orthorhombic ScInO<sub>2</sub>ClBr (Pmm2, orthorhombic)
functional: r2SCAN+rVV10
remark: doubtful: it includes the strain energy of another functional's geometry
enthalpy of mixing ΔH<sub>mix</sub> from the Pmm2 end members Sc<sub>2</sub>O<sub>2</sub>ClBr and In<sub>2</sub>O<sub>2</sub>ClBr: 34.74 meV atom⁻¹